Calculated properties

Within HSE06 ΔSCF on r2SCAN+rVV10 geometries, a C atom (in C5H7O2, which has no bond to the surface; bonded to 3 H and C; one of 2 alike) of reacted acetylacetone (enol) (split into C5H7O2 (with no bond to the surface) and H (on N)) on GaN(10-10) surface with every topmost Ga capped by one NH2 and every topmost N by one H (adsorption density 1.01 nm⁻²) (remark: not checked against measurements; other products may be lower) is found to have a carbon 1s core-level shift relative to C bonded to 3 H and C in acetylacetone vapour, averaged over 2 such atoms of -1.68 eV.
A C atom (in C2H6N; bonded to 3 H and N; one of 2 alike) of the adsorbed product of the step Ti(NMe2)4 → Ti(NMe2)3* + NMe2* on clean Pd(111) (adsorption density 0.95 nm⁻²) was studied in RPBE ΔSCF on r2SCAN+rVV10 geometries (remark: not checked against measurements; the product may have lower forms), where its core-level C 1s binding-energy shift (relative to C bonded to 3 H and N in gaseous Ti(NMe2)4, a mean over 8 such atoms, after adding the adsorbate-free surface's work function) equals -0.71 eV.
A C atom (in C8H17FeN2; bonded to 2 N and C) of the adsorbed product of the step O-H* + Fe(iPr-amd)2 → O-Fe(iPr-amd)* + HiPr-amd (iPr-amd = N,N'-diisopropylacetamidinato) on α-cristobalite SiO2(101) surface with 4.9 single silanol groups per nm² (adsorption density 0.61 nm⁻²) was studied in HSE06 ΔSCF on r2SCAN+rVV10 geometries (remark: not checked against measurements; the product may have lower forms; less sure, as electrons probably drifted into a level that the hole pulls down), where its C 1s chemical shift referenced to the carbon atom bonded to 4 H in the free CH4 molecule equals 1.29 eV.
A C atom (bonded to O and 2 C, and to O of the surface) of intact adsorbed hexafluoroacetylacetone (enol) on adsorbate-free β-Ga2O3(010) (adsorption density 0.73 nm⁻²) was studied in HSE06 ΔSCF on r2SCAN+rVV10 geometries (remark: not checked against measurements; the surface is metastable, as it has a lower form; at best metastable, as a reacted form is lower; a bond of the surface opens), where its relative C 1s binding energy (zero at C bonded to O and 2 C in Hhfac vapour, 1.23, 1.43 and 1.54 Å from the neighbouring heavy atoms) equals -0.01 eV.
Within r2SCAN ΔSCF on r2SCAN+rVV10 geometries, a C atom (in C2H3O2; bonded to 2 O and C) of reacted acetic acid (split into C2H3O2 (on Y) and H (on O)) on fluorinated bixbyite Y2O3(111) at a bridging F coverage of 3.1 nm⁻² (adsorption density 0.52 nm⁻²) (remark: not checked against measurements; other products may be lower; less sure, as electrons probably drifted into a level that the hole pulls down) is found to have a C 1s core-electron binding energy shift (ΔCEBE) relative to C bound to 2 O and C in an isolated AcOH molecule of -1.76 eV and a core-hole screening contribution to the C 1s binding energy shift with respect to C bound to 2 O and another C in gaseous AcOH of -1.81 eV.
A C atom (in C11H13Hf; bonded to 3 H and Hf) of reacted HfCp2Me2 (split into C11H13FHf (with F from the slab, with no bond to the surface) and CH3 (on Si)) on β-Si3N4(0001):F,NH (6.0 and 6.0 nm⁻²) (adsorption density 0.67 nm⁻²) was studied in HSE06 ΔSCF on r2SCAN+rVV10 geometries (remark: not checked against measurements; other products may be lower), where its core-level C 1s binding-energy shift (relative to C bonded to 3 H and Hf in gaseous HfCp2Me2) equals -0.02 eV.
The Al_Si-Ti_Si complex in 4H-SiC (4H polytype, charge -1, on the Si site with 4 C at 1.89 to 1.90 Å and the Si site with 4 C at 1.88 to 1.89 Å, atom: C with 2 Si at 1.84 Å, 1 Ti at 1.97 Å and 1 Al at 1.98 Å, 2.0 Å from the defect) was studied in PBEsol ΔSCF on r2SCAN geometries (remark: such values missed their lab check), where its ΔE_B(C 1s) relative to the same site in the perfect lattice equals -1.30 eV and its C 1s core-level binding energy shift relative to the average over C sites in the perfect crystal equals -1.27 eV.
Within PBEsol ΔSCF on r2SCAN+rVV10 geometries, a C atom (bonded to 3 H and N; one of 6 alike) of intact adsorbed ZrCp(NMe2)3 on bare Ge(100), with buckled dimers (p(2×2)) (coverage 0.78 per nm²) (remark: not checked against measurements) is found to have a C 1s CLS w.r.t. C coordinated to 3 H and 1 N in the free CpZr(NMe2)3 molecule of -0.19 eV.
A C atom (in C6H19HfN3; bonded to 3 H and N; C-N 1.47 Å; one of 2 alike) of reacted Hf(NMe2)4 (split into C6H19HfN3 (with H from the slab, on Hf and O) and C2H7N (with H from the slab, with no bond to the surface)) on hydroxylated m-HfO2(-111) surface with terminal OH, bridging OH and H2O coverages of 2.3, 2.3 and 2.3 nm⁻² (adsorption density 0.76 nm⁻²) was studied in PBEsol ΔSCF on r2SCAN+rVV10 geometries (remark: not checked against measurements; other products may be lower), where its core-level C 1s binding-energy shift relative to C bonded to 3 H and N in gaseous Hf(NMe2)4, a mean over 8 such atoms equals 0.30 eV.
A C atom (bonded to O and 2 C, and to O of the surface) of intact adsorbed hexafluoroacetylacetone (enol) on clean Cu2O(111) slab (adsorption density 0.81 nm⁻²) was studied in r2SCAN ΔSCF on r2SCAN+rVV10 geometries (remark: not checked against measurements; another termination may be more stable; the surface is metastable, as it has a lower form; includes a rearrangement of the slab; at best metastable, as a reacted form is lower; less sure, as electrons probably drifted into a level that the hole pulls down), where its relative C 1s binding energy (zero at C bonded to O and 2 C in Hhfac vapour, 1.23, 1.43 and 1.54 Å from the neighbouring heavy atoms) equals -1.10 eV and its final-state (screening) part of the C 1s shift (relative to C bonded to O and 2 C in gaseous Hhfac, 1.23, 1.43 and 1.54 Å from its heavy neighbours) equals -1.83 eV.
Within RPBE ΔSCF on r2SCAN+rVV10 geometries, a C atom (bonded to 3 H and Hf, and to 3 Ru of the surface) of intact adsorbed HfCp2Me2 on clean Ru(0001) (adsorption density 0.99 nm⁻²) (remark: not checked against measurements; partly dissociated, with a bond stretched by over 18%) is found to have a core-level C 1s binding-energy shift (relative to C bonded to 3 H and Hf in gaseous HfCp2Me2, after adding the adsorbate-free surface's work function) of 1.36 eV.
Within HSE06 ΔSCF on r2SCAN+rVV10 geometries, a C atom (bonded to 2 H, C and Al; one of 3 alike) of intact adsorbed AlEt3 on AlN(0001) with three NH2 and one NH3 per four outermost Al atoms, one on each (adsorption density 1.00 nm⁻²) (remark: not checked against measurements; the slab has an unscreened polarization field) is found to have a binding-energy shift ΔE_B of the C 1s level relative to C with 2 H, C and Al as neighbors in gaseous Et3Al of -2.32 eV.
Within PBEsol ΔSCF on r2SCAN+rVV10 geometries, a C atom (bonded to H, 2 C and Hf; one of 5 alike) of intact adsorbed HfCp(NMe2)3 on pristine (0001) facet of hexagonal-phase La2O3 (adsorption density 0.83 nm⁻²) (remark: not checked against measurements; a little less sure, as it converged slowly) is found to have a C 1s ΔBE relative to C bound to H, 2 C and Hf in gaseous CpHf[N(CH3)2]3 of -1.00 eV.
A C atom (bonded to 3 H and N; one of 8 alike) of intact adsorbed Zr(NMe2)4 on clean Cu(111) (adsorption density 0.67 nm⁻²) was studied in RPBE ΔSCF on r2SCAN+rVV10 geometries (remark: not checked against measurements), where its core-level C 1s binding-energy shift (relative to C bonded to 3 H and N in gaseous Zr(NMe2)4, a mean over 8 such atoms, after adding the adsorbate-free surface's work function) equals -0.65 eV.
A C atom (bonded to 4 Si at 1.83 to 1.90 Å; 3.1 Å from the defect's centre; 2.2 Å into the 4H-SiC from the interface) at Si on C's site (charge 0; 3.7 Å into the 4H-SiC from the interface) in a stack of SiO2 on (11-20) 4H-SiC was studied in r2SCAN ΔSCF on HSE06 geometries (remark: atoms' shifts narrowly missed their lab check; one small model of the interface), where its C 1s XPS chemical shift from the mean binding energy in the defect-free 4H-SiC interior equals -0.01 eV.
Within HSE06 ΔSCF on r2SCAN+rVV10 geometries, a C atom (bonded to 3 H and N; one of 8 alike) of intact adsorbed Hf(NMe2)4 on a-InGaZnO4 functionalized with OH at 6.9 groups/nm² (adsorption density 0.86 nm⁻²) (remark: not checked against measurements; one small patch, and a learned potential made the glass; the surface is metastable, as it has a lower form) is found to have a core-level C 1s binding-energy shift relative to C bonded to 3 H and N in gaseous Hf(NMe2)4, a mean over 8 such atoms of -0.47 eV.
A C atom (in a molecule with no bond to the surface; bonded to H and 2 C; one of 5 alike) of intact adsorbed benzaldehyde on hydroxylated α-Al2O3(0001), with 15.3 bridging OH per nm² (coverage 0.73 per nm²) was studied in r2SCAN ΔSCF on r2SCAN+rVV10 geometries (remark: not checked against measurements; less sure, as electrons probably drifted into a level that the hole pulls down), where its core-level C 1s binding-energy shift (relative to C bonded to H and 2 C in gaseous benzaldehyde, a mean over 5 such atoms) equals -1.14 eV and its final-state (screening) part of the C 1s shift (relative to C bonded to H and 2 C in gaseous benzaldehyde, a mean over 5 such atoms) equals -0.97 eV.
Within r2SCAN ΔSCF on r2SCAN+rVV10 geometries, a C atom (in C5H2F6O2; bonded to 3 F and C; C-F 1.33 to 1.36 Å, C-C 1.54 Å) of reacted hexafluoroacetylacetone (enol) (inserted into a surface Si-Si bond) on F-covered Si(100)-p(2×1) with all dimers doubly occupied (one F per dimer Si) (adsorption density 0.85 nm⁻²) (remark: not checked against measurements; other products may be lower) is found to have a C 1s core-level shift (CLS) referenced to C in gas-phase hfacH bound to 3 F and C with bond lengths to heavy atoms of 1.34, 1.34, 1.34 and 1.52 Å of -1.33 eV, an initial-state part of the C 1s shift (relative to C bonded to 3 F and C in gaseous Hhfac, 1.34, 1.34, 1.34 and 1.52 Å from its heavy neighbours) of 0.44 eV and a final-state (screening) part of the C 1s shift (relative to C bonded to 3 F and C in gaseous Hhfac, 1.34, 1.34, 1.34 and 1.52 Å from its heavy neighbours) of -1.77 eV.
A C atom (bonded to 3 H and C) of intact adsorbed Pt(MeCp)Me3 on clean Rh(111) (adsorption density 1.01 nm⁻²) was studied in PBEsol ΔSCF on r2SCAN+rVV10 geometries (remark: not checked against measurements; partly dissociated, with a bond stretched by over 18%), where its core-level C 1s binding-energy shift (relative to C bonded to 3 H and C in gaseous Pt(MeCp)Me3, after adding the adsorbate-free surface's work function) equals -1.55 eV.
A C atom (bonded to 3 H and N; C-N 1.45 Å; one of 4 alike) of intact adsorbed ZrCp(NMe2)3 on Ir(111)-(2×2)-O (θ = 1/4, fcc sites) (adsorption density 0.98 nm⁻²) was studied in r2SCAN ΔSCF on r2SCAN+rVV10 geometries (remark: not checked against measurements; the hole is probably overscreened in this small cell; a charge-transfer final state, so the main line may lie higher), where its C 1s XPS chemical shift vs. C bonded to 3 H and N in gas-phase CpZr[N(CH3)2]3 (adsorbate-free surface work function added) equals 0.19 eV.
A C atom (bonded to H and 2 C; one of 4 alike) of intact adsorbed benzotriazole on half-monolayer (2×1) phase of O in triply coordinated sites on Mo(110) (adsorption density 0.89 nm⁻²) was studied in r2SCAN ΔSCF on r2SCAN+rVV10 geometries (remark: not checked against measurements), where its core-level C 1s binding-energy shift (relative to C bonded to H and 2 C in gaseous benzotriazole, a mean over 4 such atoms, after adding the adsorbate-free surface's work function) equals -1.27 eV, its initial-state part of the C 1s shift (relative to C bonded to H and 2 C in gaseous benzotriazole, a mean over 4 such atoms, after adding the adsorbate-free surface's work function) equals 1.25 eV and its final-state (screening) part of the C 1s shift (relative to C bonded to H and 2 C in gaseous benzotriazole, a mean over 4 such atoms, after adding the adsorbate-free surface's work function) equals -2.52 eV.
Within RPBE ΔSCF on r2SCAN+rVV10 geometries, a C atom (in C6H18N3Sn; bonded to 3 H and N; one of 6 alike) of reacted Sn(NMe2)4 (split into C6H18N3Sn (on Ta) and C2H6N (on Ta)) on uncovered, distorted (100) face of TaN in its cubic phase (adsorption density 0.65 nm⁻²) (remark: not checked against measurements; the thin slab distorts; the surface is metastable, as it has a lower form; the slab is probably too thin, so it may be 0.4 eV off; other products may be lower) is found to have a vacuum-referenced C 1s binding-energy shift (using the adsorbate-free surface work function) relative to C bonded to 3 H and N in gaseous Sn(NMe2)4 of -1.54 eV.
A C atom (bonded to 3 H and N, and to Zr of the surface) of intact adsorbed HfCp(NMe2)3 on bare monoclinic-phase ZrO2 (-111) substrate (adsorption density 0.75 nm⁻²) was studied in r2SCAN ΔSCF on r2SCAN+rVV10 geometries (remark: not checked against measurements), where its binding-energy shift of the C 1s photoelectron line from that of C with 3 H and one N as bonded neighbours in the gaseous HfCp(NMe2)3 precursor equals -0.03 eV.
Within RPBE ΔSCF on r2SCAN+rVV10 geometries, a C atom (in C2H5Al; bonded to 3 H and C) of reacted AlEt3 (split into C2H5Al (on Pt) and 2 × C2H5 (on Pt)) on clean Pt(111) (adsorption density 0.94 nm⁻²) (remark: not checked against measurements; other products may be lower; a charge-transfer final state, so the main line may lie higher) is found to have a core-level C 1s binding-energy shift (relative to C bonded to 3 H and C in gaseous AlEt3, after adding the adsorbate-free surface's work function) of -0.34 eV.